Computed values

r2SCAN meta-GGA gives CuIn3Ga3Ge2 (P-62m) an energy of formation of 0.11 eV/atom.
r2SCAN+rVV10 gives RbLiThSe3 (Cmcm) an energy of formation of -1.80 eV/atom.
r2SCAN meta-GGA predicts that SrH2BrF8 (P-1) has an energy of formation of -1.94 eV/atom.
r2SCAN meta-GGA predicts that La2Rh3In (R-3m) has an energy of formation of -0.74 eV/atom.
r2SCAN meta-GGA gives Sc4Pt5Ag (P4/mmm) an energy of formation of -1.12 eV/atom.
r2SCAN+U+rVV10 gives Na3Li3MnBr8 (R-3m) an energy of formation of -1.66 eV/atom.
r2SCAN meta-GGA gives Y2Cu3Si (Fmmm) an energy of formation of -0.45 eV/atom.
r2SCAN meta-GGA predicts that Mg4Al5 (P63/mmc) has an energy of formation of 0.07 eV/atom.
r2SCAN meta-GGA predicts that CoPt2S4 (Imma) has an energy of formation of -0.42 eV/atom.
r2SCAN meta-GGA predicts that La5Ru2Pt2 (Cmce) has an energy of formation of -0.66 eV/atom.
r2SCAN+rVV10 gives CaLa2YTe4 (P2/m) an energy of formation of -1.77 eV/atom.
r2SCAN meta-GGA predicts that ZrPt5Zn4 (P4/mmm) has an energy of formation of -0.70 eV/atom.